MS1 predicts that Ga4Al4AsPSb6 (No. 8) has a density of states within about 0.4 eV of the Fermi energy of 0.045 states/eV per atom.

r²SCAN predicts that Sc5GeSe2S3 (No. 12) has an average distance from Se to its 4 nearest neighbors of 2.699 angstrom and an average distance from S to its 4 nearest neighbors of 2.642 angstrom.

LDA predicts that the (11-20) surface of KScO2 (P63/mmc) (6.4 Å film) (remark: doubtful: it includes the strain energy of another functional's geometry) has a surface energy of 1.12 J/m2.

EAM (force field) predicts that PdPt4Ag3 (No. 38) has a compression modulus of 182 GPa.

HSE06 predicts that a (111)-oriented surface of L12 TiIr3 (4.4 Å thick layer) (remark: doubtful) has a density of states within about 0.2 eV of the Fermi energy of 0.479 states/eV per atom.

LDA gives a (111)-oriented surface of USn3 (No. 221) (7.9 Å thick layer) (remark: not the ground state) a spin polarisation of the electronic states near the Fermi level of 62.06 % and a maximum local spin moment of 2.186 μB.

PBEsol predicts that a (100)-oriented surface of LaZr2Ga2 (No. 139) (4.3 Å thick layer) has a density of states within about 0.2 eV of the Fermi energy of 1.617 states/eV per atom.

HISS predicts that Sc3AsTe3 (No. 11) has a density of states within about 0.4 eV of the Fermi energy of 0.071 states/eV per atom.